4H-CSi (P6₃mc), iridium on the silicon site (Ir_Si), 4H polytype, charge +1, on the Si site with 4 C at 1.88 to 1.89 Å, atom: C with 3 Si at 1.90 Å and 1 Ir at 1.98 Å, 2.0 Å from the defect by HSE06 ΔSCF on r2SCAN geometries (remark: such values missed their lab check) → core-level C 1s binding-energy shift (relative to the same site in the perfect crystal) 1.02 eV, core-level C 1s binding-energy shift (relative to the mean over C's sites in the perfect crystal) 0.99 eV
α-cristobalite SiO2(101) with 4.9 single silanols per nm², C atom (in a molecule with no bond to the surface; bonded to 2 C and 2 Co) of intact adsorbed dicobalt hexacarbonyl tert-butylacetylene, coverage 0.61 per nm² by HSE06 ΔSCF on r2SCAN+rVV10 geometries (remark: not checked against measurements) → core-level C 1s binding-energy shift (relative to C bonded to 2 C and 2 Co in gaseous CCTBA) -0.37 eV
ruthenium (0001) bearing a complete H adlayer in the fcc positions, C atom (in C8H21HfO4; bonded to 2 H, O and C; C-O 1.41 Å, C-C 1.52 Å; one of 3 alike) of reacted Hf(OEt)4 (turned into C8H21HfO4 (with H from the slab, on Ru)), surface coverage 0.63 nm⁻² by PBEsol ΔSCF on r2SCAN+rVV10 geometries (remark: not checked against measurements; other products may be lower) → core-level C 1s binding-energy shift (relative to C bonded to 2 H, O and C in gaseous Hf(OEt)4, after adding the adsorbate-free surface's work function) -0.85 eV
bare alpha-Al₂O₃ (11̄02), C atom (in C5H7O2; bonded to H and 2 C) of reacted acetylacetone (enol) (split into C5H7O2 (on Al) and H (on O)), surface coverage 0.82 nm⁻² by PBEsol ΔSCF on r2SCAN+rVV10 geometries (remark: not checked against measurements; other products may be lower) → core-level C 1s binding-energy shift (relative to C bonded to H and 2 C in gaseous Hacac) -0.58 eV
amorphous HfO₂ surface with F at an areal density of 6.7 atoms/nm², C atom (bonded to H and 2 C; one of 5 alike) of intact adsorbed aniline, surface coverage 0.84 nm⁻² by HSE06 ΔSCF on r2SCAN+rVV10 geometries (remark: not checked against measurements; one small patch, and a learned potential made the glass; the surface is metastable, as it has a lower form) → core-level C 1s binding-energy shift (relative to C bonded to H and 2 C in gaseous aniline, a mean over 5 such atoms) 0.85 eV
clean β-Si₃N₄(0001) slab, C atom (bonded to 2 H and C, and to N of the surface) of intact adsorbed C2H4, surface coverage 0.67 nm⁻² by HSE06 ΔSCF on r2SCAN+rVV10 geometries (remark: not checked against measurements; the surface is metastable, as it has a lower form) → core-level C 1s binding-energy shift (relative to C bonded to 2 H and C in gaseous C2H4) 0.63 eV
bare Mo(110) slab, C atom (bonded to O and 3 C; C-O 1.42 Å, C-C 1.53 Å) of intact adsorbed Hf(OtBu)4, surface coverage 0.65 nm⁻² by RPBE ΔSCF on r2SCAN+rVV10 geometries (remark: not checked against measurements; the hole is probably overscreened in this small cell; a charge-transfer final state, so the main line may lie higher) → core-level C 1s binding-energy shift (relative to C bonded to O and 3 C in gaseous Hf(OtBu)4, after adding the adsorbate-free surface's work function) -0.33 eV
hydroxylated wurtzite ZnO(0001), with 5.6 bridging OH per nm², C atom (in C5H13InNO; bonded to 2 H, N and C) of the adsorbed product of the step O-InMe(dmp)* + H2O → O-In(OH)(dmp)* + CH4 (earlier: InMe2(dmp) binds at O-H and loses Me as CH4; dmp = 3-dimethylaminopropyl), coverage 0.92 per nm² by r2SCAN ΔSCF on r2SCAN+rVV10 geometries (remark: not checked against measurements; the slab has an unscreened polarization field; the product may have lower forms) → core-level C 1s binding-energy shift (relative to C bonded to 2 H, N and C in gaseous InMe2(dmp)) -1.88 eV, initial-state part of the C 1s shift (relative to C bonded to 2 H, N and C in gaseous InMe2(dmp)) -1.02 eV, final-state (screening) part of the C 1s shift (relative to C bonded to 2 H, N and C in gaseous InMe2(dmp)) -0.86 eV